Mg1 O1 in F-43m, no. 216 by HSE -> computed bandgap 5.23 eV [expt.: Mg1 O1 (rock-salt, Fm-3m): band gap = 7.8 eV (approximate)]